DFT results

1. CoCl2(10-14) with one added CoCl2 unit, ligand transfer Cl* + Al(CH3)3 → CH3* + AlCl(CH3)2, which hands CH3 to the added Co atom (originally bonded to 4 Cl), 1.49 nm² cell: r²SCAN+rVV10 new carbon–cobalt bond length in the product 1.96 Å